Simulation summary

With HSE06, we obtain for V$_3$Ag$_2$ (space group I4/mmm, #139) an energy of formation of 0.17 eV per atom.